[DFT (PBEsol)] Ni₃Pd₂ [C2/m], (001)-oriented surface, 5.5 Å thick film (remark: doubtful: it includes the strain energy of another functional's geometry): surface energy = 2.48 J/m²
[DFT (PBE)] Pb₄Se₅Sn [R3̄m], (112̄0)-oriented surface, 6.4 Å thick film (remark: doubtful: it includes the strain energy of another functional's geometry): surface energy = 0.48 J/m²